PdAu (I41/amd) by r2SCAN+rVV10 → centre of the filled Au d states -3.98 eV